Crystal	Symmetry	System	Functional	Remark	Result
cadmium diarsenide	I4$_{1}$22	point defect Ag$_\text{Cd}$, substituted fraction x = 1/8	PBE+D3(BJ)	doubtful: it includes the strain energy of another functional's geometry	substitutional energy 1.06 eV
SrCo$_{2}$P$_{2}$	I4/mmm	neutral point defect P$_\text{Co}$, 25-site supercell	PBEsol	-	density of electronic states g(E) within roughly 0.4 eV on either side of the Fermi level 0.643 states/eV per atom
ZrPtSi$_{2}$	Pmc2$_{1}$	(010) surface, 6.9 Å thin film	r2SCAN	doubtful: it includes the strain energy of another functional's geometry	surface energy per unit area 2.43 J/m^2
Ta5NbC3N3	Amm2	-	r2SCAN	-	ΔE$_{f}$ -0.86 eV/atom
Cs2Pb2Cl3I2Br	Pmmm	-	PBEsol	-	effective mass of electrons 0.16 m₀
Zr$_{3}$RuW$_{2}$Si$_{3}$	-	(010)-oriented slab, thickness ≈ 12 Å, indexed as {10-10} in the underlying hexagonal cell, Ti substituted for the outermost Si	HSE06	-	computed bandgap energy 0.00 eV
Sc$_{2}$ZrAs$_{2}$Se$_{2}$	Pmmm	point defect S$_\text{Se}$ (next to 2 Sc and 2 Zr), substituted fraction x = 1/8	r2SCAN	doubtful: it includes the strain energy of another functional's geometry	substitutional energy -0.33 eV
Ti$_{2}$ZrCN$_{2}$	I4mm	neutral point defect V$_\text{Ti}$ (next to 4 C and 2 N), 30-site supercell	PBEsol	-	density of electronic states g(E) within roughly 0.4 eV on either side of the Fermi level 0.279 states/eV per atom